| Compound | Symmetry | Functional | Remark | Formation energy from the elements [eV/atom] |
|---|---|---|---|---|
| As1 Ga5 In1 P5 | P3m1 | DFT (LDA) | doubtful: it includes the strain energy of another functional's geometry | -0.32 |
| Ag4 Br5 Cu1 | R3m | MS2 | doubtful: it includes the strain energy of another functional's geometry | -0.24 |
| Br1 C6 Cl4 N1 O1 | P2₁ | r2SCAN+D3(BJ) | - | 0.01 |
| Mo2 S3 Te5 Ti2 | P3m1 | optB88-vdW | - | -0.69 |
| As1 Ga1 In3 Sb3 | R3m | DFT (r2SCAN) | - | -0.25 |
| Ba1 Ca1 Pb1 | P4/nmm | SCAN | - | -0.77 |
| Hf1 Ni2 Zn1 | P4/mmm | hybrid DFT (HSE06) | - | -0.32 |
| C4 Nb2 Zr3 | C2/m | MS-B86bl | doubtful: it includes the strain energy of another functional's geometry | -0.82 |